{"formula": "6-layer stack of BN in Ab Bc Ab Ca Bc Ca stacking", "case": "stacking sequence read from the bottom up, capital letters denote anions", "xc": "rev-vdW-DF2", "remark": "not checked against measurements", "VBM relative to the vacuum level above [eV]": -5.952, "energy of the conduction band bottom with the top-side vacuum level set to zero [eV]": -1.925}
{"formula": "4-layer GaS with AbbA CaaC AbbA BaaB stacking", "case": "stacking sequence read from the bottom up, capital letters denote anions", "xc": "optB86b-vdW", "remark": "not checked against measurements", "VBM relative to the vacuum level above [eV]": -5.901, "energy of the conduction band bottom with the top-side vacuum level set to zero [eV]": -4.103}